LuCu$_{4}$Ga (space group Cmmm) | r2SCAN+SOC | DOS within ~0.2 eV of E$_{F}$ 0.428 states/eV per atom
VCo2Zn (space group P4/mmm), +4.5% shear strain between [110] and [001] | WC | DOS within ~0.2 eV of E$_{F}$ 1.220 states/eV per atom | average electron speed at the Fermi level 1.613 10⁵ m/s
BiSbO$_{4}$ (space group P1) | r2SCAN+D3(BJ)-ATM | average electronic part of the relative permittivity 5.600 | orientationally averaged refractive index in the long-wavelength limit 2.366
Lu$_{2}$Se$_{3}$ (space group C2/c) | GGA-PBEsol (remark: doubtful) | average electronic part of the relative permittivity 8.285 | orientationally averaged refractive index in the long-wavelength limit 2.878
CaRhSn$_{5}$ (space group P4/mmm) | HSE | K$_{0}$ 67 GPa
Hf$_{3}$N$_{4}$ (space group C2/m), (001) in-plane biaxial strain of -2.25%, no out-of-plane cell relaxation | DFT-LDA | computed energy band gap 0.66 eV; vs measured: unstrained Hf3N4 (cubic (c-Hf3N4), I-43d): band gap = 1.8 eV
MoPt3Zn2 (space group P4/mmm) | PET-OMat-S (machine-learned potential) | volume 14.9 A^3/atom
La2YAlO6 (space group R-3) | GGA-PBEsol (remark: doubtful) | effective mass of electrons 2.59 m_e